DFT results

When Ti(NMe2)4 adsorbed on bare Ir(111) (undissociated, 0.98 molecules/nm²) is calculated with rev-vdW-DF2 (remark: the same calculation in r2SCAN+rVV10 missed its lab check), the electronic adsorption energy ΔE_ads, exothermic negative is -2.96 eV.

When YRh4B4 (P42/nmc) (r2SCAN structure) is calculated with r2SCAN + SOC + Boltzmann transport with a constant relaxation time (remark: the same calculation in r2SCAN missed its lab check on Hall coefficients for a constant mean free path), the normal Hall coefficient at 295 K (low field along a, negative for n-type conduction) is -0.672 ×10⁻¹⁰ m³/C, the ordinary Hall coefficient R_0 in the low-field limit (T = 295 K, H ∥ c, negative for electrons) is -3.00 ×10⁻¹⁰ m³/C and the 295 K ordinary Hall coeff. (low field, avg. over directions, − for electrons, + for holes) is -1.45 ×10⁻¹⁰ m³/C.

When a surface O atom (bonded to 2 Si, and to C of the adsorbate; 1.8 Å below the adsorbate-free surface's top heavy atom) beside intact adsorbed CH2 on silanol-terminated SiO2 (α-cristobalite, (101) face) with 4.9 single ≡Si–OH sites per nm² (surface concentration Γ = 0.61 nm⁻²) is calculated with r2SCAN on r2SCAN+rVV10 geometries (remark: at best metastable, as a reacted form is lower), the atoms-in-molecules (AIM) charge on O in the ground state is -1.46 e and the O Bader charge (core-hole state, incl. hole charge) is -0.87 e.

When interstitial Co (Co_i) diffusion in bixbyite In2O3 (path: the lowest for long-range travel, charge +2) is calculated with r²SCAN (remark: not checked against measurements), the diffusion barrier is 0.72 eV.

When a 2-atom Ru cluster on bare rutile TiO2(110) (lowest form found, unreacted with the surface) is calculated with GGA-PBEsol (remark: the same calculation in r2SCAN+rVV10 missed its lab check; depends on the slab's thickness), the binding energy per atom relative to isolated adatoms (positive = bound) is 1.24 eV, the adatom detachment energy (one atom, final state an isolated adatom) is 2.47 eV, the formation energy per metal atom (reference: bulk metal) is 3.23 eV and the binding energy per atom relative to free atoms (positive = bound) is 4.54 eV.

We ran r2SCAN+rVV10 on a C atom (in C4H12NSi; bonded to 3 H and C; one of 2 alike) of reacted SiH3(NEt2) (split into C4H12NSi (on Co and Si) and H (on Co and Si)) on adsorbate-free (111) surface of CoSi2 with Si/Co/Si as its top three atomic layers (surface concentration Γ = 0.91 nm⁻²) (remark: other products may be lower) and found that its carbon–hydrogen bond length is 1.09 Å, its d_C-C is 1.51 Å and its vertical offset Δz from the highest non-H atom of the pre-adsorption surface is 3.1 Å.

When substitutional O (O_Si) in the off-centre configuration in orthorhombic Ni2Si (Pnma, No. 62) is calculated with r²SCAN (remark: not checked against measurements), the ΔE_f relative to the most stable O site (Ni-rich limit set by E_f = 0 for a native defect) is 0.06 eV, the ΔE_f relative to the most stable O site (Si-rich limit set by E_f = 0 for a native defect) is 3.34 eV and the formation energy above that of the most favorable O site, for chemical potentials at the middle of their allowed range is 1.66 eV.

We ran RPBE-D3//r2SCAN+rVV10 on SF4 on H-terminated Si(111), all top-layer Si dangling bonds capped by H (undissociated, 0.87 molecules/nm²) (remark: not checked against measurements) and found that its electronic adsorption energy ΔE_ads, exothermic negative is -0.17 eV.

We ran r2SCAN-D4/SMD//B3LYP-D4 on OH⁻-mediated Ge–O cleavage of GeF3-OSiH3, a cluster model of oxidized SiGe, in aqueous solution (extra explicit waters: 3, etchant: 1 M, mechanism: associative) (remark: this method missed its lab check; rough, as its top isn't a saddle) and found that its overall free-energy barrier ΔG‡ (25 °C, largest climb from the reactants or any earlier minimum) is 35.6 kJ mol⁻¹ and its log10 of the per-bond transition state theory rate in s⁻¹ at 25 °C in 1 M etchant is 6.6.

When CH3NH* → CH3* + NH* on the Si-terminated (10-11) surface of hexagonal MoSi2 is calculated with harmonic transition-state theory on RPBE//rev-vdW-DF2, the base-10 logarithm of the forward reaction rate constant in s⁻¹ at 200 °C is -9.9, the base-10 logarithm of the forward reaction rate constant in s⁻¹ at 300 °C is -5.8, the base-10 logarithm of the forward reaction rate constant in s⁻¹ at 400 °C is -2.8 and the log10 of the reverse rate constant in s⁻¹ at 300 °C, per site at unit coverages is -10.3.

We ran HSE on Y2CH2 (P-3m1) (r2SCAN structure) (remark: its Fermi surface is small, so slight doping could change this greatly) and found that its resistivity–mean free path product for transport along a, constant-λ approximation is 351 ×10⁻¹⁶ Ω m², its ρ₀λ product along c (constant mean free path approximation) is 253 ×10⁻¹⁶ Ω m² and its ρλ product (constant mean free path, from the direction-averaged conductivity) is 311 ×10⁻¹⁶ Ω m².

We ran optB88-vdW//rev-vdW-DF2 on CN adspecies on the Si termination of NiSi2(111) (remark: the same calculation in rev-vdW-DF2 missed its lab check) and found that its formation energy relative to CH4(g), NH3(g) and H2(g) is 2.41 eV.

We ran optB88-vdW//rev-vdW-DF2 on HI on CsCl-type RuSi(110) terminated by both Ru and Si (remark: the same calculation in rev-vdW-DF2 missed its lab check) and found that its adsorbate binding energy (negative = attractive) is -0.55 eV.

We ran RPBE at r2SCAN's lattice on N on Si's site in zinc-blende SiGe (F-43m) (an ordered alloy, charge +1, Td symmetry, local vibrational mode: the only one, 3-fold degenerate) and found that its harmonic mode frequency ω (64-site supercell, Brillouin zone sampled at one point) is 415 cm^-1.

When W–O bond cleavage in WO2(OH)-OWO2OH (a cluster model of WO3) by H2SO4 in aqueous solution (pathway with the new ligand coordinating to the metal first, 3 additional explicit waters, preformed etchant complex at 1 mol/L) is calculated with ωB97M-V/C-PCM//B3LYP-D4 (remark: this method missed its lab check; a lower path may exist; the metal has fewer neighbors than in many solids, so may react far more easily than its film; the metal may hold too few waters; ωB97M-V's barriers on metals are below measured ones; forms with a further bridge, which can be much lower, were left out), the overall free-energy barrier ΔG‡ (25 °C, largest climb from the reactants or any earlier minimum) is 50.6 kJ mol⁻¹ and the per-bond log10 TST rate (rate in s⁻¹) for 1 M preassociated etchant at T = 25 °C is 3.9.

When H_i in cubic Au (Fm-3m, No. 225) (energetically preferred site, H with 4 neighboring Au) is calculated with r²SCAN, the lowest of the three local vibrational mode energies of H (host atoms fixed) is 85 meV, the intermediate ħω of the three localized H modes in a rigid host lattice is 85 meV and the highest of the three localised-mode energies of hydrogen (frozen host) is 85 meV.

When dissociative electron ionisation of an isolated GeCl molecule (products: Ge, Cl⁺, 2 e⁻) is calculated with r2SCAN-D4//ωB97X-D3(BJ) (remark: not checked against measurements; an atom's spin-orbit lowering may be too small), the minimum energy thermochemically required for the reaction at 0 K is 17.19 eV.

We ran RPBE on rescaled rev-vdW-DF2 geometries on Cl substituting for one Si atom in the top layer of the Co/Si-terminated CoSi(100) surface (Cl displaced from the lattice site after relaxation) (remark: the same calculation in rev-vdW-DF2 missed its lab check on pure metals; reference state: run without spin, though it may be magnetic) and found that its E_segr from a like site at 4.4 Å depth to this site (negative if exothermic) is -4.61 eV.

We ran r2SCAN+rVV10 on single-atom Y on a suspended graphene sheet with a 4O-substituted divacancy rim (at the top of the penetration barrier) and found that its atom-to-midplane distance of the sheet is 0.66 Å, its atoms-in-molecules (AIM) charge on Y is 2.10 e, its Hirshfeld spin population of Y, N↑ − N↓ is 0.07 μ_B, its net magnetic moment (spin) is 1 μ_B, its closest Y–O distance is 2.12 Å and its closest Y–C distance is 2.39 Å.

When interstitial O in amorphous In-Ga-Zn oxide (In:Ga:Zn = 2:3:1) (at a site where it rests at charge 0 as a peroxide ion, with O bonded to In at 2.10 Å, In at 2.13 Å, and O bonded to Ga at 1.91 Å, In at 2.33 Å) is calculated with r²SCAN (remark: a learned potential made the glass; not checked against measurements, and a related check on crystals missed; a single hole may be bound too weakly; one site in one model; a lower form of another sort isn't counted), the charge-state transition level (0/−) under the CBM is 0.75 eV, the charge-state transition level (−/2−) under the CBM is 1.09 eV, the charge-state transition level (0/−) referenced to the VBM is 0.87 eV and the charge-state transition level (−/2−) referenced to the VBM is 0.53 eV.

We ran r²SCAN on an In atom (neighbours O at 2.03, 2.13, 2.22, 2.23, 2.28 and 2.31 Å; nearest metal Zn at 3.14 Å; 4.95 Å from the defect) at an O vacancy holding one H (charge 0; as H on metal; the missing O was bonded to 3 In and 1 Zn; nearest metals Zn at 1.9 Å, In at 2.2 Å, In at 2.8 Å, In at 3.4 Å and Zn at 3.8 Å) in amorphous In-Ga-Zn-O (In:Ga:Zn = 1:1:2) (remark: a learned potential made the glass; this form is never the stable one in HSE06) and found that its s contribution to the local spin moment in the PAW sphere is 0.001 electrons, its on-site p spin magnetisation within the PAW radius is 0.001 electrons and its d-projected spin population within the atomic PAW sphere is 0.000 electrons.

When the reaction O-H* + ZrCp(NMe2)3 → O-Zr(C5H5)(NMe2)2* + HNMe2 (first ligand exchange) on hydroxylated α-Al2O3(0001), with 15.3 bridging OH per nm² (1.37 nm² cell) is calculated with r2SCAN+rVV10, the bond distance of the new Zr-O bond in the product state is 1.99 Å.

We ran rev-vdW-DF2 on the loss of one O atom from adsorbed HCOOH to the Ru(10-15) surface, leaving CHOH* and O* (remark: not checked against measurements) and found that its ΔE of reaction with adsorbates at infinite separation is -0.59 eV.

We ran r2SCAN+rVV10 on MeOH adsorbed on bare RuAl(110) (coverage 1.00 per nm², intact) and found that its deformation energy of the surface is 0.04 eV, its ΔE_def of the adsorbate is 0.01 eV, its interaction energy of the deformed adsorbate and surface is -0.87 eV, its nonlocal dispersion contribution to the adsorption energy is -0.20 eV, its ΔZPE of adsorption is 0.05 eV and its harmonic wavenumber of the highest-frequency adsorbate mode is 3748 cm^-1.